When interstitial H in hexagonal antiperovskite Ba3SbN in P63/mmc (in the growth that favours it most) is calculated with r2SCAN+rVV10 with HSE06 band edges, the defect formation energy at mid-gap is 0.24 eV.
When a cerium dopant on a magnesium site in MgHfN$_{2}$ (magnesium hafnium nitride) in I4$_{1}$/amd (at the chemical potential limit most favorable to the defect) is calculated with r2SCAN with HSE06 band edges, the defect formation energy at mid-gap is -0.25 eV.
We ran r2SCAN with HSE06 band edges on an oxygen self-interstitial in La$_{2}$W$_{2}$O$_{9}$ (lanthanum tungsten oxide) in P$\bar{1}$ (at the chemical potential limit most favorable to the defect) and found that its defect formation energy at mid-gap is 2.08 eV.
When a sulfur self-interstitial in CuAuIn$_{2}$S$_{4}$ (copper gold indium sulfide) in Fmm2 (at the chemical potential limit most favorable to the defect) is calculated with r2SCAN with HSE06 band edges (remark: further charges may be stable), the defect formation energy at mid-gap is 1.62 eV.